First-principles data

Calculations on CaCuGe in P63/mmc with r2SCAN yield a first-neighbor distance r(Cu–Ge) of 2.39 Å and a first-neighbor distance r(Ca–Cu) of 3.17 Å.

Calculations on CsNaPtBi2 in Cmcm with HSE06 yield a calculated VBM–CBM gap of 0.71 eV.

With r2SCAN, we obtain for MnAlCr2Se6 in R3 a ⟨V_Bader⟩(Mn) of 11.3 Å³, a ⟨V_Bader⟩(Al) of 5.7 Å³, a ⟨V_Bader⟩(Cr) of 11.0 Å³ and a ⟨V_Bader⟩(Se) of 27.7 Å³.

Calculations on TiTa3C2As2 in P3m1 with r2SCAN yield an interband part of Im ε(ω) at a photon energy of 0.5 eV of 31, an interband part of Im ε(ω) at a photon energy of 0.75 eV of 24, an interband part of Im ε(ω) at a photon energy of 1 eV of 30, an interband part of Im ε(ω) at a photon energy of 1.25 eV of 31, an interband part of Im ε(ω) at a photon energy of 1.5 eV of 27 and an interband part of Im ε(ω) at a photon energy of 2 eV of 22.

Calculations on Tl3Ce2MnS6 in C2/m with r²SCAN+rVV10 yield a number of electrons in occupied 6s states per Tl atom of 1.9, an occupied Tl 6s band center relative to the Fermi level of -4.73 eV, a number of electrons in occupied 6p states per Tl atom of 0.9, a number of electrons in occupied 5d states per Ce atom of 2.0, a number of electrons in occupied 4f states per Ce atom of 1.1 and an occupied Ce 4f band center relative to the Fermi level of -0.83 eV.

With r2SCAN, we obtain for ZrIn3 in I4/mmm an interband part of Im ε(ω) at a photon energy of 3 eV of 21 and an interband part of Im ε(ω) at a photon energy of 5 eV of 9.7.

With r2SCAN, we obtain for LuAuAl in P-62m a bulk resistivity times mean free path along the axis where the product is largest of 22.4 ×10⁻¹⁶ Ω m².

With r²SCAN+rVV10, we obtain for Tl2InSe3 in C2/c an EFG V_zz (Tl) of -8.96 ×10²¹ V/m², a (V_xx − V_yy)/V_zz at the Tl site of 0.89, an EFG V_zz (In) of 5.24 ×10²¹ V/m², a (V_xx − V_yy)/V_zz at the In site of 0.82, an absolute value of the nuclear quadrupole coupling constant of indium of 97.8 MHz and a highest In NQR frequency of 15.4 MHz.

Calculations on La2ZnAl7 in P-4m2 with r2SCAN yield an enthalpy of formation of -0.40 eV/atom.

With r2SCAN, we obtain for Au7GaSn2Sb2 in I4/mmm an Au-5d N(E_F) per eV per Au atom of 0.12, a Ga-4s N(E_F) per eV per Ga atom of 0.17, a Ga-4p N(E_F) per eV per Ga atom of 0.49, a Sn-5s N(E_F) per eV per Sn atom of 0.071, a Sn-5p N(E_F) per eV per Sn atom of 0.49 and a Sb-5s N(E_F) per eV per Sb atom of 0.034.

With r2SCAN, we obtain for Ca2Rh3PtSn4 in P-4m2 a σ_abs/V for a small spherical nanoparticle in water at λ = 400–700 nm of 28 μm²/μm³ and a σ_abs/V for a small spherical nanoparticle in water at λ = 700–1350 nm of 5.2 μm²/μm³.

With r2SCAN, we obtain for ZrRh2 in P63/mmc an EFG V_zz (Zr) of 0.83 ×10²¹ V/m², a (V_xx − V_yy)/V_zz at the Zr site of 0.00, an absolute value of the nuclear quadrupole coupling constant of zirconium of 3.53 MHz and a highest Zr NQR frequency of 1.06 MHz.